Computed values

ZrZn2In (space group P4/mmm), (111) surface by DFT-r2SCAN -> E_vac − EF 4.15 eV
monoclinic CaTe₂O₅ (space group P2₁/c) by an optimally tuned hybrid with spin-orbit coupling -> calculated band gap 5.70 eV
cubic Co₃InN (space group Pm-3m), (100) surface, slab: large by RPBE -> DFT (RPBE) adsorption energy for H* -0.10 eV, DFT (RPBE) adsorption energy for S* -0.907 eV, difference in energy of adsorption (H minus S) at the GGA-RPBE level 0.81 eV
trigonal Zn₂Mn₂Nb₂O₉ (space group P-3c1) by DFT-HSE06 -> calculated band gap 3.29 eV
monoclinic ScSbTe₃ (space group P2₁/m) by r2SCAN+rVV10 -> atomic volume 32.4 A^3/atom
trigonal Ga₄Al₂O₉ (space group P-3c1), carriers: holes by HSE06 with spin-orbit coupling where it matters, averaged at 300 K, over all directions -> ⟨mh*⟩ (HSE06) 2.20 m₀
hexagonal SrPb₃O₄ (space group P-62c), (10-10) surface by DFT-r2SCAN (remark: perhaps lowered by a distortion) -> γ_surf 0.69 J/m2
Gd2Co2Al (space group Immm) by DFT-r2SCAN -> spin polarization of the current (negative for minority spin) -28 %, minimum plasma frequency over all directions 2.63 eV, largest principal plasma frequency 4.18 eV, resistivity scaling figure of merit ρ0 × λ 15.9 10⁻¹⁶ Ω m², resistivity times electron mean free path along the axis where the product is smallest 12.2 10⁻¹⁶ Ω m², (ρλ)_max (worst axis) 23.5 10⁻¹⁶ Ω m²
Y4C5 (space group Pbam), dilute P solute by DFT-r2SCAN -> ΔH_sol(P on C site) -2.52 eV, solution energy of P on the C site at saturation 0.89 eV, volume change per P atom substituting for C 8.7 Å3
rhombohedral KZrS₂ (space group R-3m), (10-17) surface by r2SCAN+rVV10 -> γ_surf 0.59 J/m2
orthorhombic CaIrSn₂ (space group Cmcm), (041) surface by DFT-r2SCAN -> γ_surf 0.87 J/m2
cubic Ca₆TiO₈ (space group Fm-3m) by DFT-r2SCAN -> incompressibility 115 GPa
cubic ordered Mg₀.₂₅Zn₀.₇₅Se (space group P-43m), (331) surface by r2SCAN+rVV10 -> γ_surf 0.72 J/m2
rhombohedral Ag₂Zn(CO₃)₂ (space group R-3) by r2SCAN+rVV10 -> incompressibility 107 GPa
cubic Mg₁₆CdAl₁₂ (space group I-43m), interstitial hydrogen by DFT-r2SCAN -> binding energy of a single interstitial H atom -0.32 eV, volume change on inserting one H atom 1.9 Å3, ΔM_tot of the cell on adding one H atom 0.00 μB
Ni5Pt (space group Cmmm), (131) surface by DFT-r2SCAN -> E_vac − EF 4.91 eV